DFT results

Compound	Space group	Case	Theory	Work function φ [eV]
La2Pd6Al intermetallic	-	(10-10) slab, ~10 Å thick, indexed on the ordered crystal's axes	DFT (PBEsol)	3.37
titanium tungsten aluminum carbide (Ti3WAl2C2)	P3m1, #156	(11-20) surface, slab thickness = 6.0 Å	HSE06 hybrid DFT	3.46